{"formula": "Ba4La2RuSbO12", "sg": "C2/m", "xc": "r²SCAN", "volume [Å^3/atom]": 15.9}
{"formula": "Ba2YInS5", "sg": "Cmc21", "case": "holes", "xc": "HSE06 + spin-orbit coupling", "Seebeck coefficient (1e+18 cm⁻³ doping, 300 K) [μV K⁻¹]": 529, "Seebeck coefficient (1e+19 cm⁻³ doping, 300 K) [μV K⁻¹]": 335, "Seebeck coefficient (1e+20 cm⁻³ doping, 300 K) [μV K⁻¹]": 165, "Seebeck coefficient (1e+21 cm⁻³ doping, 300 K) [μV K⁻¹]": 67}